Compound & Symmetry & Case & Functional & Remark & Result \\
\hline
isolated slab with 3 metal-atom layers built from bulk P42/nmc Hf$_{0.5}$Zr$_{0.5}$O$_2$ in the (101) orientation & - & indexed with a 3.6 × 3.6 × 5.2 Å unit cell, Hf and Zr alternating plane by plane, lateral cell vectors relaxed, areas per the as-cut cell, unpassivated faces & one-shot HSE06 on r²SCAN+rVV10 orbitals and geometries & not checked against measurements; the k-mesh can miss a band edge & electron affinity χ referenced to the bulk CBM on the side with the higher vacuum level 2.27 eV; E$_{ea}$ relative to the bulk conduction-band edge (face with the lower vacuum energy) 2.24 eV \\
Ti$_5$Si$_3$ & #193 & Mn$_5$Si$_3$-type, (01$\bar{1}$0)[0001] shear, other stress components relaxed & r2SCAN & - & d(Ti–Si) of the most stretched bond at shear strain γ = 17.5% 2.895 Å; d(Ti–Si) of the most stretched bond at shear strain γ = 21% 2.985 Å; d(Ti–Si) of the most stretched bond at shear strain γ = 22.8% 3.045 Å; d(Ti–Si) of the most stretched bond at shear strain γ = 24.5% 3.113 Å; d(Ti–Si) of the most stretched bond at shear strain γ = 25.4% 3.159 Å; d(Ti–Si) of the most stretched bond at shear strain γ = 26.2% 3.228 Å \\